Formula	Case	Functional	Remark	Shortest bond length Cl-Ta (to the surface) [Å]	Longest bond length Cl-Ta (to the surface) [Å]	Height above the adsorbate-free surface's top heavy atom [Å]
bare Ta(110) slab	Cl atom (bonded to 3 Ta of the surface; one of 2 alike) of the adsorbed product of the step SiH2Cl* → SiH2* + Cl* (earlier: SiH2Cl2 dissociates at its bond to Cl), areal coverage of 0.81 per square nanometer	r2SCAN+rVV10	the product may have lower forms	2.54	2.62	1.9